Calculated properties

Crystal & Space group & Case & Theory & Remark & Result \\
\hline
Ca$_3$Ti$_2$O$_7$ & Cmc2$_1$ & +0.75% (001) biaxial strain & r²SCAN & - & energy relative to the unstrained cell 1.064 meV/atom; mean in-plane stress, positive in tension 2.054 GPa \\
Cr$_7$Ge & Pm$\bar{3}$ & +2% (111) biaxial strain & r2SCAN+SOC & - & calculated band gap 0.00 eV \\
L12 ZrIr$_3$ & - & - & HSE03 & - & calculated band gap 0.00 eV \\
LuFeGe$_2$ & Cmcm & -4.5% (001) biaxial strain & r²SCAN & - & longest distance from Lu to its first shell of neighbours 3.418 Å; strain normal to the (001) plane 6.718 % \\
VMo$_2$TaSe$_8$ & P3m1 & - & LDA & - & density of states within about 0.4 eV of the Fermi level 0.353 states/eV per atom; spin polarisation near the Fermi level -5.19 %; largest spin moment on one atom 0.727 μB \\
Hf9Ni11 & I4/m & at 4 GPa & r²SCAN & - & volume 15.0 Å³ per atom \\
ordered Hf$_{0.2}$Ti$_{0.8}$N & Immm & uniaxial strain ε = +1% along [010] & GGA-PBEsol & - & volume 9.8 Å³ per atom \\
AlB$_4$Sb$_5$ & Imm2 & - & BEEF-vdW & doubtful: the gap is so narrow that the bands may be inverted & mean electron mass 0.32 electron masses \\